Calculated properties

compound & space group & functional & magnetic moment per atom [μB/atom] & experiment \\
\hline
LiPbPuCl6 & P-31c & r²SCAN+rVV10 & 0.6 & - \\
Y6SnSi2 & Immm & r2SCAN & 0.0 & - \\
RbAlCrF6 & Imma & r²SCAN+U & 0.4 & - \\
BrClTi & Pmn2$_1$, No. 31 & r²SCAN+U+rVV10 & 0.0 & - \\
manganese(III) fluoride & C2/c, No. 15 & r²SCAN+U & 1.0 & - \\
CrPd$_{12}$Zn$_3$ & P4/mmm, No. 123 & r2SCAN & 0.0 & - \\
KTiBr3 & P1 & r²SCAN+U+rVV10 & 0.0 & - \\
Ba$_2$S$_4$V & I4/mmm, No. 139 & r2SCAN & 0.1 & - \\
CaCuO$_7$P$_2$ & P2$_1$/c, No. 14 & r2SCAN & 0.0 & - \\
In$_2$NiY$_5$ & Pbam, No. 55 & r2SCAN & 0.0 & - \\
F$_{14}$Fe$_3$Na$_5$ & P4/mnc, No. 128 & r²SCAN+U & 0.2 & F14Fe3Na5 (γ, P42212): saturation moment per atom 0.226 μB (powder, extrapolated to 0 K) \\
Cs$_2$F$_4$O$_2$Pu & C2/m, No. 12 & r²SCAN+U & 0.2 & - \\
Na2Cu(AsO4)(CO3) & P21/m & r2SCAN & 0.0 & - \\
CsFeO$_5$Rb$_5$Zn & Cm, No. 8 & r²SCAN+U & 0.0 & - \\
Br$_6$CaTlU & P$\bar{3}$1c, No. 163 & r²SCAN+U & 0.3 & - \\
CrO$_{24}$P$_6$Sb$_2$Ti$_3$ & P1, No. 1 & r²SCAN+U & 0.1 & - \\
Bi$_2$Hf$_4$Mn & I4/mcm, No. 140 & r2SCAN & 0.0 & - \\
F$_6$LaRb$_2$ & P$\bar{6}$2m, No. 189 & r2SCAN & 0.1 & - \\
Ni$_5$PtTi$_6$ & P$\bar{1}$, No. 2 & r2SCAN & 0.0 & - \\
Sc2C & P63/mmc & r2SCAN & 0.1 & - \\
AlCr$_3$Mn$_2$Se$_8$ & R$\bar{3}$m, No. 166 & r2SCAN & 1.4 & - \\
CsNi(SCN)3 & P21/c & r2SCAN & 0.0 & - \\
CCr$_2$Pd & R3m, No. 160 & r2SCAN & 0.0 & - \\
Fe$_3$LaO$_9$Sr$_2$ & P$\bar{3}$m1, No. 164 & r²SCAN+U & 0.0 & - \\
FeGaInO$_4$ & Imma, No. 74 & r²SCAN+U & 0.0 & - \\
CoLi$_3$NaO$_6$Te & C2, No. 5 & r²SCAN+U & 0.0 & - \\
CuMnO$_6$Rh & P$\bar{3}$1c, No. 163 & r2SCAN & 0.0 & - \\
Cl$_7$Cs$_2$Mn$_2$Rb & I4/mmm, No. 139 & r²SCAN+U+rVV10 & 0.0 & - \\
Ni(NO$_3$)$_2$·6H$_2$O & P$\bar{1}$, No. 2 & r²SCAN+U+rVV10 & 0.0 & - \\
NiPt$_{14}$Ru & Amm2, No. 38 & r2SCAN & 0.0 & - \\
MnNb$_4$W$_3$ & P4/mmm, No. 123 & r2SCAN & 0.0 & - \\
Co$_3$FrO$_6$ & C2/m, No. 12 & r²SCAN+U & 0.0 & - \\